{"compound": "a-InGaZnO4 (cooling rate 3 K/ps)", "system": "24 Zn atoms, melt-quench model no. 7, without defects", "method": "r2SCAN", "remark": "not checked against measurements; a learned potential made the glass", "mean initial-state Zn 1s binding-energy shift (of the 21 bonded to 4 O, relative to the mean of all) [eV]": 0.04, "mean initial-state Zn 1s binding-energy shift (of the 3 bonded to 5 O, relative to the mean of all) [eV]": -0.25}
{"compound": "amorphous In-Ga-Zn oxide (In:Ga:Zn = 1:3:2)", "system": "24 Zn atoms, defect-free, quenched sample 4", "method": "r2SCAN", "remark": "not checked against measurements; a learned potential made the glass", "mean initial-state Zn 1s binding-energy shift (of the 20 bonded to 4 O, relative to the mean of all) [eV]": 0.02, "mean initial-state Zn 1s binding-energy shift (of the 4 bonded to 5 O, relative to the mean of all) [eV]": -0.08}
{"compound": "amorphous In-Ga-Zn-O (In:Ga:Zn = 1:4:1)", "system": "12 Zn atoms, melt-quench model no. 2, without defects", "method": "r2SCAN", "remark": "not checked against measurements; a learned potential made the glass", "mean initial-state Zn 1s binding-energy shift (of the 7 bonded to 4 O, relative to the mean of all) [eV]": 0.04, "mean initial-state Zn 1s binding-energy shift (of the 5 bonded to 5 O, relative to the mean of all) [eV]": -0.05}
{"compound": "amorphous In-Zn mixed oxide with a molar In-to-Zn ratio of 1:3", "system": "54 Zn atoms, melt-quench model no. 3, without defects", "method": "r2SCAN", "remark": "not checked against measurements; a learned potential made the glass", "mean initial-state Zn 1s binding-energy shift (of the 41 bonded to 4 O, relative to the mean of all) [eV]": -0.01, "mean initial-state Zn 1s binding-energy shift (of the 11 bonded to 5 O, relative to the mean of all) [eV]": -0.11}
{"compound": "amorphous In-Ga-Zn oxide (In:Ga:Zn = 1:1:2)", "system": "36 Zn atoms, defect-free, quenched sample 2", "method": "r2SCAN", "remark": "not checked against measurements; a learned potential made the glass", "mean initial-state Zn 1s binding-energy shift (of the 29 bonded to 4 O, relative to the mean of all) [eV]": -0.01, "mean initial-state Zn 1s binding-energy shift (of the 5 bonded to 5 O, relative to the mean of all) [eV]": -0.17}
{"compound": "amorphous In-Ga-Zn-O (In:Ga:Zn = 2:2:1)", "system": "14 Zn atoms, melt-quench model no. 8, without defects", "method": "r2SCAN", "remark": "not checked against measurements; a learned potential made the glass", "mean initial-state Zn 1s binding-energy shift (of the 11 bonded to 4 O, relative to the mean of all) [eV]": 0.03, "mean initial-state Zn 1s binding-energy shift (of the 3 bonded to 5 O, relative to the mean of all) [eV]": -0.11}
{"compound": "amorphous In-Zn mixed oxide with a molar In-to-Zn ratio of 1:5", "system": "60 Zn atoms, melt-quench model no. 1, without defects", "method": "r2SCAN", "remark": "not checked against measurements; a learned potential made the glass", "mean initial-state Zn 1s binding-energy shift (of the 53 bonded to 4 O, relative to the mean of all) [eV]": 0.02, "mean initial-state Zn 1s binding-energy shift (of the 7 bonded to 5 O, relative to the mean of all) [eV]": -0.18}
{"compound": "amorphous Ga-Zn mixed oxide with a molar Ga-to-Zn ratio of 2:1", "system": "24 Zn atoms, melt-quench model no. 1, without defects", "method": "r2SCAN", "remark": "not checked against measurements; a learned potential made the glass", "mean initial-state Zn 1s binding-energy shift (of the 18 bonded to 4 O, relative to the mean of all) [eV]": -0.05, "mean initial-state Zn 1s binding-energy shift (of the 4 bonded to 5 O, relative to the mean of all) [eV]": 0.08}
{"compound": "amorphous In-Ga-Zn-O (In:Ga:Zn = 3:2:1)", "system": "12 Zn atoms, melt-quench model no. 1, without defects", "method": "r2SCAN", "remark": "not checked against measurements; a learned potential made the glass", "mean initial-state Zn 1s binding-energy shift (of the 8 bonded to 4 O, relative to the mean of all) [eV]": 0.03, "mean initial-state Zn 1s binding-energy shift (of the 4 bonded to 5 O, relative to the mean of all) [eV]": -0.06}
{"compound": "amorphous In-Ga-Zn-O (In:Ga:Zn = 2:1:3)", "system": "36 Zn atoms, melt-quench model no. 2, without defects", "method": "r2SCAN", "remark": "not checked against measurements; a learned potential made the glass", "mean initial-state Zn 1s binding-energy shift (of the 26 bonded to 4 O, relative to the mean of all) [eV]": 0.02, "mean initial-state Zn 1s binding-energy shift (of the 9 bonded to 5 O, relative to the mean of all) [eV]": 0.01}
{"compound": "amorphous In-Zn oxide (In:Zn = 5:1)", "system": "12 Zn atoms, defect-free, quenched sample 1", "method": "r2SCAN", "remark": "not checked against measurements; a learned potential made the glass", "mean initial-state Zn 1s binding-energy shift (of the 8 bonded to 4 O, relative to the mean of all) [eV]": 0.07, "mean initial-state Zn 1s binding-energy shift (of the 4 bonded to 5 O, relative to the mean of all) [eV]": -0.13}
{"compound": "amorphous In-Ga-Zn-O (In:Ga:Zn = 3:1:2)", "system": "24 Zn atoms, melt-quench model no. 2, without defects", "method": "r2SCAN", "remark": "not checked against measurements; a learned potential made the glass", "mean initial-state Zn 1s binding-energy shift (of the 20 bonded to 4 O, relative to the mean of all) [eV]": 0.01, "mean initial-state Zn 1s binding-energy shift (of the 4 bonded to 5 O, relative to the mean of all) [eV]": -0.06}